Calculations on a pair of carbon and nitrogen interstitials in Cu (copper) (#225) (108-site supercell, C–N distance 4.38 Å, no shared host neighbors, C coordinated by 6 Cu and N by 6 Cu) with r²SCAN (remark: not checked against measurements; may not be converged with the k-mesh) yield a pair binding energy (positive when binding is favorable) of 0.001 eV.
Calculations on single Sc atom on freestanding monolayer 1H-WSe$_{2}$ with a V_W defect with HSE06+rVV10 on r2SCAN+rVV10 geometries (remark: the same calculation in r2SCAN+rVV10 missed its lab check) yield a binding energy at the most stable site, relative to the free atom (positive = bound) of 10.64 eV, an E$_{TS}$ (through-sheet penetration, free atom = 0) of -5.74 eV, a ΔE$_{min}$ (ref. adatom on pristine sheet) of -9.46 eV and an E$_{TS}$ for penetration vs. adatom on the pristine sheet of -4.56 eV.
Calculations on single Na atom on freestanding monolayer 1H-WSe$_{2}$ with a V_W defect with r2SCAN+rVV10 (remark: this method missed its lab check) yield a binding energy at the most stable site, relative to the free atom (positive = bound) of 2.81 eV, an E$_{TS}$ (through-sheet penetration, free atom = 0) of -1.56 eV, an energy at the most stable site relative to bulk Na of -1.67 eV, a saddle-point energy for Na permeation through the sheet, relative to bulk Na of -0.42 eV, a ΔE$_{min}$ (ref. adatom on pristine sheet) of -2.00 eV and an E$_{TS}$ for penetration vs. adatom on the pristine sheet of -0.75 eV.
With RPBE on r2SCAN+rVV10 geometries, we obtain for single Ni atom on free-standing ML 1T-SnS$_{2}$ with a top-bottom S vacancy pair at the shortest possible separation (remark: the same calculation in r2SCAN+rVV10 missed its lab check) a binding energy at the most stable site, relative to the free atom (positive = bound) of 4.09 eV, an E$_{TS}$ (through-sheet penetration, free atom = 0) of -2.61 eV, a ΔE$_{min}$ (ref. adatom on pristine sheet) of -0.29 eV and an E$_{TS}$ for penetration vs. adatom on the pristine sheet of 1.19 eV.
Calculations on the O_i–O_i defect pair in Al (aluminium) (#225) (108-atom host supercell, solutes separated by 3.35 Å, no host atom adjacent to both, 4 aluminum atoms around each oxygen) with PBEsol on rescaled r2SCAN geometries (remark: not checked against measurements; takes r2SCAN's k-mesh correction, which is too large for this functional; may not be converged with the k-mesh) yield a pair binding energy (positive when binding is favorable) of 0.039 eV.
With HSE06+rVV10 on r2SCAN+rVV10 geometries, we obtain for single cadmium adatom on suspended monolayer WSe$_{2}$ (1H polytype) without defects (remark: the same calculation in r2SCAN+rVV10 missed its lab check) a binding energy at the most stable site, relative to the free atom (positive = bound) of 0.24 eV and an E$_{TS}$ (through-sheet penetration, free atom = 0) of 5.50 eV.
With HSE06+rVV10 on r2SCAN+rVV10 geometries, we obtain for one Al atom on suspended single-layer 1H-WSe$_{2}$ with one O substituting for Se on the upper side (remark: the same calculation in r2SCAN+rVV10 missed its lab check) a binding energy at the most stable site, relative to the free atom (positive = bound) of 1.90 eV, an E$_{TS}$ (through-sheet penetration, free atom = 0) of 1.15 eV, a ΔE$_{min}$ (ref. adatom on pristine sheet) of -0.87 eV and an E$_{TS}$ for penetration vs. adatom on the pristine sheet of 2.18 eV.
Calculations on single tungsten adatom on suspended monolayer NbS$_{2}$ (1H polytype) without defects with RPBE on rev-vdW-DF2 geometries (remark: the same calculation in r2SCAN+rVV10 missed its lab check) yield a binding energy at the most stable site, relative to the free atom (positive = bound) of 6.27 eV and an E$_{TS}$ (through-sheet penetration, free atom = 0) of -3.85 eV.
With rev-vdW-DF2 on r2SCAN+rVV10 geometries, we obtain for one Nb atom on free-standing graphene with a single C vacancy whose 3 rim atoms are replaced by N (remark: the same calculation in r2SCAN+rVV10 missed its lab check) a binding energy at the most stable site, relative to the free atom (positive = bound) of 6.57 eV and a ΔE$_{min}$ (ref. adatom on pristine sheet) of -5.10 eV.
Calculations on one Ir adatom on unsupported graphene with one missing C atom, under 6% biaxial tension with rev-vdW-DF2 on r2SCAN+rVV10 geometries (remark: the same calculation in r2SCAN+rVV10 missed its lab check) yield a binding energy at the most stable site, relative to the free atom (positive = bound) of 10.90 eV, an E$_{TS}$ (through-sheet penetration, free atom = 0) of -9.85 eV, a ΔE$_{min}$ (ref. adatom on pristine sheet) of -8.87 eV and an E$_{TS}$ for penetration vs. adatom on the pristine sheet of -7.82 eV.
Calculations on one W atom on free-standing monolayer 1H-WS2 with two S vacancies, one in each face and as close as they can be with HSE06+rVV10 on r2SCAN+rVV10 geometries (remark: the same calculation in r2SCAN+rVV10 missed its lab check) yield a binding energy at the most stable site, relative to the free atom (positive = bound) of 4.74 eV, an E$_{TS}$ (through-sheet penetration, free atom = 0) of -1.54 eV, a ΔE$_{min}$ (ref. adatom on pristine sheet) of -3.38 eV and an E$_{TS}$ for penetration vs. adatom on the pristine sheet of -0.19 eV.
With RPBE on rev-vdW-DF2 geometries, we obtain for one Fe atom on free-standing pristine monolayer 1H-NbS2 (remark: the same calculation in r2SCAN+rVV10 missed its lab check) a binding energy at the most stable site, relative to the free atom (positive = bound) of 3.93 eV and an E$_{TS}$ (through-sheet penetration, free atom = 0) of -1.35 eV.
With r2SCAN+rVV10, we obtain for one F atom on free-standing graphene with a six-atom hole (one ring) whose 6 rim atoms each carry one H (remark: barely checked against measurements) a binding energy at the most stable site (relative to the free atom, positive if bound) of 2.75 eV and an energy relative to ½ F2 (at its deepest site) of -1.91 eV.
Calculations on the O_i–O_i defect pair in Ru (elemental ruthenium) (#194) (96-atom host supercell) with PBEsol on rescaled r2SCAN geometries (remark: not checked against measurements; the interaction reaches far, so further shells and periodic images may matter) yield a binding energy of the lowest-energy configuration found (positive = attractive) of 0.418 eV.
With r2SCAN+rVV10, we obtain for one Al atom on free-standing monolayer h-BN with a single N vacancy (remark: this method missed its lab check) a binding energy at the most stable site, relative to the free atom (positive = bound) of 2.31 eV, an E$_{TS}$ (through-sheet penetration, free atom = 0) of 0.18 eV, an energy at the most stable site relative to bulk Al of 1.42 eV, a saddle-point energy for Al permeation through the sheet, relative to bulk Al of 3.92 eV, a ΔE$_{min}$ (ref. adatom on pristine sheet) of -2.01 eV and an E$_{TS}$ for penetration vs. adatom on the pristine sheet of 0.48 eV.
With rev-vdW-DF2 on r2SCAN+rVV10 geometries, we obtain for isolated Bi atom on free-standing monolayer h-BN with a four-atom hole (one N and its 3 neighbours) passivated by one H on each of its 6 rim atoms (remark: the same calculation in r2SCAN+rVV10 missed its lab check) a binding energy at the most stable site, relative to the free atom (positive = bound) of 0.24 eV, an E$_{TS}$ (through-sheet penetration, free atom = 0) of 2.08 eV, a ΔE$_{min}$ (ref. adatom on pristine sheet) of -0.06 eV and an E$_{TS}$ for penetration vs. adatom on the pristine sheet of 2.26 eV.
With rev-vdW-DF2 on r2SCAN+rVV10 geometries, we obtain for F/h-BN (one atom on a pristine free-standing monolayer) (remark: barely checked against measurements) a binding energy at the most stable site (relative to the free atom, positive if bound) of 2.08 eV and an energy relative to ½ F2 (at its deepest site) of -0.91 eV.
With HSE06+rVV10 on r2SCAN+rVV10 geometries, we obtain for one Bi atom on unsupported perfect graphene (remark: the same calculation in r2SCAN+rVV10 missed its lab check) a binding energy at the most stable site, relative to the free atom (positive = bound) of 0.20 eV and an E$_{TS}$ (through-sheet penetration, free atom = 0) of 14.06 eV.
Calculations on a lone Al adatom on suspended monolayer graphene with a Stone-Wales defect with HSE06+rVV10 on r2SCAN+rVV10 geometries (remark: the same calculation in r2SCAN+rVV10 missed its lab check) yield a binding energy at the most stable site, relative to the free atom (positive = bound) of 1.81 eV, an E$_{TS}$ (through-sheet penetration, free atom = 0) of 2.76 eV, a ΔE$_{min}$ (ref. adatom on pristine sheet) of -0.67 eV and an E$_{TS}$ for penetration vs. adatom on the pristine sheet of 3.90 eV.
With HSE06+rVV10 on r2SCAN+rVV10 geometries, we obtain for Ir single atom + V_S(top) + V_S(bottom), same column, in free-standing 1H-MoS$_{2}$ monolayer (remark: the same calculation in r2SCAN+rVV10 missed its lab check) a binding energy at the most stable site, relative to the free atom (positive = bound) of 5.32 eV, an E$_{TS}$ (through-sheet penetration, free atom = 0) of -3.57 eV, a ΔE$_{min}$ (ref. adatom on pristine sheet) of -2.29 eV and an E$_{TS}$ for penetration vs. adatom on the pristine sheet of -0.55 eV.
With rev-vdW-DF2 on r2SCAN+rVV10 geometries, we obtain for In adatom on free-standing 1L 1H-WSe$_{2}$ with a V_W + 3V_Se defect complex of adjacent sites, cut from the upper face (remark: the same calculation in r2SCAN+rVV10 missed its lab check) a binding energy at the most stable site, relative to the free atom (positive = bound) of 2.35 eV, an E$_{TS}$ (through-sheet penetration, free atom = 0) of -1.83 eV, a ΔE$_{min}$ (ref. adatom on pristine sheet) of -1.64 eV and an E$_{TS}$ for penetration vs. adatom on the pristine sheet of -1.12 eV.
Calculations on one Pt atom on free-standing monolayer 1H-MoS2 with one S vacancy in the upper face with rev-vdW-DF2 on r2SCAN+rVV10 geometries (remark: the same calculation in r2SCAN+rVV10 missed its lab check) yield a binding energy at the most stable site, relative to the free atom (positive = bound) of 5.68 eV, an E$_{TS}$ (through-sheet penetration, free atom = 0) of 0.08 eV, a ΔE$_{min}$ (ref. adatom on pristine sheet) of -2.60 eV and an E$_{TS}$ for penetration vs. adatom on the pristine sheet of 3.16 eV.
Calculations on one Cu atom on free-standing graphene with a six-atom hole (one ring) whose 6 rim atoms each carry one F with HSE06+rVV10 on r2SCAN+rVV10 geometries (remark: the same calculation in r2SCAN+rVV10 missed its lab check; a lower state that displaces an atom of the sheet isn't counted) yield a binding energy at the most stable site, relative to the free atom (positive = bound) of 0.28 eV and a ΔE$_{min}$ (ref. adatom on pristine sheet) of -0.03 eV.
With RPBE on r2SCAN+rVV10 geometries, we obtain for single Ta atom on suspended 1H-MoS$_{2}$ monolayer with three S-column vacancies surrounding a single ring (remark: the same calculation in r2SCAN+rVV10 missed its lab check) a binding energy at the most stable site, relative to the free atom (positive = bound) of 7.29 eV, an E$_{TS}$ (through-sheet penetration, free atom = 0) of -5.03 eV, a ΔE$_{min}$ (ref. adatom on pristine sheet) of -4.98 eV and an E$_{TS}$ for penetration vs. adatom on the pristine sheet of -2.72 eV.